DFT results

crystal; space group; method; remark; magnetic moment per atom [μ_B/atom]
Al8 Fe3 Mn1; C222; r²SCAN; -; 0.08
Al6 C6 Cr6 Mn2 Y3 Zr1; Cm; r²SCAN; -; 0.09
Ba2AgC; P-1; r²SCAN; -; 0.00
Bi6 Na1 Zn1; Amm2; r²SCAN; -; 0.00
Hf2 Ni1 O6 Sr1; P21/m; r2SCAN+U; -; 0.00
V3In2Sn5; Cmmm; r²SCAN; -; 0.00
Al6 La6 O35 Sr9 Tc4; Immm; r²SCAN; -; 0.00
SrC2; Cmce; r2SCAN+rVV10; -; 0.00
La1 Rh2; I41/amd; r²SCAN; -; 0.00
O4 Tc1 Ti1; P2/c; r2SCAN+U; -; 0.00
ZnPdGa2Te5; P21/m; r2SCAN+rVV10; -; 0.00
Bi1 Fe1 Ni2; Fm-3m; r2SCAN+rVV10; -; 0.94
SrV3NSe4; P2/m; r²SCAN; the magnetic order is undecided; 0.22
CoBi3; R32; r2SCAN+rVV10; the magnetic order is undecided; 0.47
Co3 Nb1 P2; Amm2; r2SCAN+rVV10; -; 0.39
Mn2HfSe4; P2/c; r2SCAN+rVV10; -; 0.00